Relaxed structures from a DFT study of the etch step (*Si)(*SiH)Si(OH)2 + H2O(g) → (*SiH)Si(OH)3 + *SiH (H2O breaking the Si-Si back bond; once the site has reacted with 1 H2O) on Si(110), with one H on each top Si atom

They can include metastable forms, forms that only their symmetry keeps from distorting, and reference structures, such as a clean host or a free molecule. Many lattices were held, and may come from another functional. Learned potentials proposed many of the starting structures, and made any amorphous part.

A slab (28 H, 3 O and 60 Si atoms), relaxed in r2SCAN+rVV10 with the first 24 atoms held:
91
Lattice="11.531 0 0 0 10.8715 0 0 0 27.5" pbc="T T F"
H 0 0.874 6
H 3.844 0.874 6
H 7.687 0.874 6
H 1.922 3.203 6
H 5.766 3.203 6
H 9.609 3.203 6
H 0 6.309 6
H 3.844 6.309 6
H 7.687 6.309 6
H 1.922 8.639 6
H 5.766 8.639 6
H 9.609 8.639 6
Si 0 0 7.214
Si 3.844 0 7.214
Si 7.687 0 7.214
Si 1.922 4.077 7.214
Si 5.766 4.077 7.214
Si 9.609 4.077 7.214
Si 0 5.436 7.214
Si 3.844 5.436 7.214
Si 7.687 5.436 7.214
Si 1.922 9.513 7.214
Si 5.766 9.513 7.214
Si 9.609 9.513 7.214
Si 3.845 1.359 9.125
Si 7.689 1.359 9.124
Si 11.523 1.365 9.122
Si 1.92 2.716 9.126
Si 5.766 2.717 9.121
Si 9.604 2.724 9.125
Si 0.001 6.793 9.125
Si 3.845 6.799 9.121
Si 7.689 6.79 9.145
Si 5.77 8.149 9.123
Si 9.611 8.149 9.128
Si 1.92 8.152 9.122
Si 11.524 0.007 11.036
Si 1.922 4.085 11.037
Si 5.764 4.078 11.035
Si 9.606 4.083 11.042
Si 3.842 5.439 11.035
Si 11.528 5.44 11.047
Si 1.911 9.527 11.024
Si 5.776 9.507 11.038
Si 3.85 10.86 11.035
Si 7.701 10.855 11.03
Si 7.681 5.435 11.081
Si 9.615 9.494 11.055
Si 3.856 1.344 12.95
Si 7.707 1.339 12.94
Si 0.012 1.381 12.942
Si 1.95 2.716 12.942
Si 5.788 2.674 12.909
Si 9.611 2.719 12.946
Si 3.812 6.848 12.916
Si 1.887 8.184 12.941
Si 7.649 6.765 13.036
Si 11.52 6.788 12.975
Si 9.584 8.138 12.989
Si 5.758 8.163 12.969
H 5.832 3.51 14.138
Si 0.007 0.029 14.849
Si 7.691 0.001 14.867
Si 1.967 4.063 14.858
Si 9.658 4.051 14.867
Si 0.042 5.38 14.859
Si 3.692 5.623 14.89
Si 1.912 9.542 14.859
Si 5.767 9.532 14.873
Si 9.626 9.553 14.873
Si 3.844 10.869 14.872
Si 7.99 5.675 15.122
H 5.021 5.038 15.167
H 8.762 6.753 15.823
H 3.424 6.584 16.009
H 0.007 0.897 16.065
H 3.842 0.882 16.076
H 7.681 0.89 16.07
H 1.997 3.214 16.086
H 9.68 3.153 16.059
H 0.038 6.236 16.084
H 1.886 8.673 16.073
H 5.776 8.65 16.084
H 9.675 8.749 16.128
O 6.117 3.456 16.743
Si 6.787 4.929 16.994
H 5.064 6.388 17.141
H 6.285 2.806 17.433
O 5.793 6.042 17.665
O 7.959 4.684 18.118
H 8.222 5.452 18.631

A slab (28 H, 3 O and 60 Si atoms), relaxed in r2SCAN+rVV10 with the first 24 atoms held:
91
Lattice="11.531 0 0 0 10.8715 0 0 0 27.5" pbc="T T F"
H 0 0.874 6
H 3.844 0.874 6
H 7.687 0.874 6
H 1.922 3.203 6
H 5.766 3.203 6
H 9.609 3.203 6
H 0 6.309 6
H 3.844 6.309 6
H 7.687 6.309 6
H 1.922 8.639 6
H 5.766 8.639 6
H 9.609 8.639 6
Si 0 0 7.214
Si 3.844 0 7.214
Si 7.687 0 7.214
Si 1.922 4.077 7.214
Si 5.766 4.077 7.214
Si 9.609 4.077 7.214
Si 0 5.436 7.214
Si 3.844 5.436 7.214
Si 7.687 5.436 7.214
Si 1.922 9.513 7.214
Si 5.766 9.513 7.214
Si 9.609 9.513 7.214
Si 3.844 1.359 9.124
Si 7.689 1.358 9.125
Si 11.523 1.364 9.122
Si 1.92 2.716 9.125
Si 5.766 2.716 9.12
Si 9.604 2.724 9.125
Si 0 6.793 9.125
Si 3.846 6.798 9.123
Si 7.689 6.79 9.145
Si 5.771 8.149 9.123
Si 9.611 8.149 9.128
Si 1.92 8.151 9.122
Si 11.524 0.006 11.036
Si 1.923 4.085 11.035
Si 5.763 4.084 11.029
Si 9.607 4.084 11.041
Si 3.84 5.443 11.041
Si 11.53 5.441 11.048
Si 1.91 9.526 11.025
Si 5.777 9.502 11.041
Si 3.85 10.855 11.03
Si 7.7 10.854 11.031
Si 7.683 5.437 11.083
Si 9.615 9.492 11.057
Si 3.849 1.336 12.944
Si 7.711 1.334 12.944
Si 0.015 1.382 12.941
Si 1.951 2.72 12.942
Si 5.784 2.66 12.887
Si 9.612 2.718 12.944
Si 3.813 6.842 12.929
Si 1.892 8.186 12.944
Si 7.647 6.763 13.041
Si 11.524 6.792 12.975
Si 9.583 8.135 12.992
Si 5.756 8.161 12.975
H 5.817 3.52 14.107
Si 0.005 0.031 14.847
Si 1.983 4.071 14.853
Si 9.668 4.063 14.855
Si 0.056 5.384 14.857
Si 3.685 5.661 14.932
Si 1.91 9.546 14.862
Si 5.768 9.524 14.884
Si 9.626 9.552 14.874
Si 3.848 10.865 14.869
Si 7.69 10.869 14.873
Si 7.989 5.673 15.128
H 5.02 5.083 15.196
H 8.748 6.75 15.839
H 9.694 3.16 16.049
H 3.367 6.617 16.024
H 0.003 0.901 16.062
H 3.849 0.894 16.064
H 7.678 0.894 16.068
H 1.995 3.213 16.076
H 5.578 3.193 16.05
H 0.043 6.236 16.084
H 5.77 8.641 16.089
H 1.88 8.682 16.078
H 9.679 8.747 16.128
O 6.155 3.352 16.804
Si 6.806 4.845 16.98
O 5.794 5.983 17.574
H 8.47 3.84 18.092
O 7.965 4.657 18.128
H 5.797 6.077 18.532

A slab (28 H, 3 O and 60 Si atoms), relaxed in r2SCAN+rVV10 with the first 24 atoms held:
91
Lattice="11.531 0 0 0 10.8715 0 0 0 27.5" pbc="T T F"
H 0 0.874 6
H 3.844 0.874 6
H 7.687 0.874 6
H 1.922 3.203 6
H 5.766 3.203 6
H 9.609 3.203 6
H 0 6.309 6
H 3.844 6.309 6
H 7.687 6.309 6
H 1.922 8.639 6
H 5.766 8.639 6
H 9.609 8.639 6
Si 0 0 7.214
Si 3.844 0 7.214
Si 7.687 0 7.214
Si 1.922 4.077 7.214
Si 5.766 4.077 7.214
Si 9.609 4.077 7.214
Si 0 5.436 7.214
Si 3.844 5.436 7.214
Si 7.687 5.436 7.214
Si 1.922 9.513 7.214
Si 5.766 9.513 7.214
Si 9.609 9.513 7.214
Si 3.844 1.36 9.125
Si 7.69 1.359 9.124
Si 11.522 1.365 9.121
Si 1.919 2.717 9.125
Si 5.766 2.717 9.122
Si 9.604 2.724 9.125
Si 0 6.793 9.125
Si 3.846 6.799 9.121
Si 7.689 6.789 9.145
Si 5.77 8.149 9.123
Si 9.611 8.149 9.128
Si 1.919 8.151 9.121
Si 11.522 0.007 11.036
Si 1.921 4.085 11.036
Si 5.765 4.084 11.033
Si 9.606 4.083 11.042
Si 3.84 5.44 11.037
Si 11.527 5.442 11.049
Si 1.908 9.527 11.023
Si 5.778 9.504 11.039
Si 3.849 10.855 11.03
Si 7.701 10.853 11.028
Si 7.684 5.438 11.085
Si 9.616 9.492 11.056
Si 3.848 1.335 12.946
Si 7.716 1.33 12.941
Si 0.011 1.381 12.943
Si 1.948 2.716 12.94
Si 5.788 2.652 12.887
Si 9.611 2.723 12.95
Si 3.812 6.855 12.913
Si 1.885 8.188 12.942
Si 7.653 6.761 13.045
Si 11.52 6.789 12.978
Si 9.583 8.139 12.993
Si 5.763 8.162 12.971
H 5.825 3.503 14.116
Si 0.006 0.033 14.852
Si 7.691 0.002 14.875
Si 1.966 4.061 14.855
Si 9.658 4.053 14.874
Si 0.042 5.38 14.86
Si 3.682 5.633 14.887
Si 1.909 9.545 14.862
Si 5.77 9.53 14.877
Si 9.626 9.555 14.878
Si 3.846 10.865 14.872
Si 7.991 5.677 15.136
H 5.018 5.063 15.164
H 8.769 6.758 15.823
H 5.843 3.171 15.976
H 3.413 6.584 16.013
H 0.009 0.904 16.066
H 3.849 0.891 16.068
H 7.669 0.904 16.066
H 9.686 3.15 16.061
H 2.005 3.213 16.083
H 0.045 6.236 16.085
H 5.774 8.647 16.085
H 1.886 8.673 16.074
H 9.678 8.749 16.131
O 6.146 3.429 16.852
Si 6.787 4.921 17.019
H 5.018 6.327 17.186
O 5.793 6.041 17.678
O 7.979 4.731 18.121
H 8.133 5.482 18.699

A slab (28 H, 3 O and 60 Si atoms), relaxed in r2SCAN+rVV10 with the first 24 atoms held:
91
Lattice="11.531 0 0 0 10.8715 0 0 0 27.5" pbc="T T F"
H 0 0.874 6
H 3.844 0.874 6
H 7.687 0.874 6
H 1.922 3.203 6
H 5.766 3.203 6
H 9.609 3.203 6
H 0 6.31 6
H 3.844 6.31 6
H 7.687 6.31 6
H 1.922 8.639 6
H 5.766 8.639 6
H 9.609 8.639 6
Si 0 0 7.214
Si 3.844 0 7.214
Si 7.687 0 7.214
Si 1.922 4.077 7.214
Si 5.766 4.077 7.214
Si 9.609 4.077 7.214
Si 0 5.436 7.214
Si 3.844 5.436 7.214
Si 7.687 5.436 7.214
Si 1.922 9.513 7.214
Si 5.766 9.513 7.214
Si 9.609 9.513 7.214
Si 3.845 1.36 9.125
Si 7.689 1.359 9.125
Si 11.523 1.365 9.122
Si 1.92 2.717 9.126
Si 5.766 2.717 9.122
Si 9.604 2.724 9.125
Si 0.001 6.793 9.125
Si 3.846 6.799 9.122
Si 7.689 6.79 9.145
Si 5.77 8.149 9.123
Si 9.611 8.149 9.128
Si 1.92 8.152 9.122
Si 11.524 0.007 11.036
Si 1.922 4.085 11.037
Si 5.764 4.078 11.036
Si 9.606 4.083 11.042
Si 3.843 5.439 11.036
Si 11.528 5.44 11.048
Si 1.911 9.527 11.025
Si 5.776 9.507 11.038
Si 3.85 10.86 11.035
Si 7.701 10.855 11.031
Si 7.681 5.435 11.081
Si 9.616 9.494 11.055
Si 3.856 1.343 12.949
Si 7.707 1.339 12.941
Si 0.013 1.382 12.942
Si 1.951 2.716 12.942
Si 5.787 2.674 12.911
Si 9.61 2.719 12.948
Si 3.813 6.847 12.917
Si 1.887 8.183 12.942
Si 7.649 6.768 13.034
Si 11.52 6.787 12.977
Si 9.585 8.139 12.989
Si 5.758 8.164 12.969
H 5.829 3.508 14.141
Si 0.007 0.03 14.848
Si 7.692 0.002 14.868
Si 1.97 4.062 14.858
Si 9.658 4.051 14.869
Si 0.044 5.378 14.86
Si 3.694 5.624 14.892
Si 1.912 9.543 14.859
Si 5.768 9.533 14.873
Si 9.626 9.555 14.872
Si 3.844 10.868 14.871
Si 7.999 5.683 15.119
H 5.021 5.039 15.176
H 8.778 6.761 15.811
H 3.42 6.584 16.011
H 0.008 0.898 16.065
H 3.841 0.883 16.075
H 7.68 0.891 16.069
H 2 3.213 16.085
H 9.676 3.155 16.063
H 0.039 6.233 16.087
H 1.884 8.674 16.074
H 5.776 8.65 16.082
H 9.676 8.751 16.128
O 6.169 3.475 16.757
Si 6.811 4.959 17.006
H 5.061 6.384 17.146
H 6.188 2.876 17.511
O 5.8 6.061 17.671
O 7.985 4.752 18.136
H 8.225 5.532 18.643
